Computed values

vdW-DF3-opt1 run on (11-20)-oriented trigonal Zn4Au3Rh2 surface [P-3m1], 8.6 Å film finished: average DOS within approximately ±0.2 eV of the Fermi level = 0.353 states/eV per atom
PBEsol run on tetragonal Sc4AsSe3 [I4/mmm] finished: cell volume per atom = 19.7 Å³ per atom
HSE06+D3(BJ) run on trigonal Zr2HfSSe5 [P3m1] finished: calculated largest spacing between adjacent energy levels near the Fermi level = 1.058 eV, calculated electronic gap between occupied and empty levels = 1.058 eV
optPBE-vdW run on MgSc2Hf [R-3m] (remark: doubtful: it includes the strain energy of another functional's geometry) finished: ΔE_f = 0.01 eV/atom